DFT results

NaBa2AcTe4 [P2/m] by HSE -> calculated smallest direct band-gap energy Eg,dir 1.78 eV, calculated band gap with SOC 1.52 eV, calculated minimum vertical band gap in the presence of SOC 1.52 eV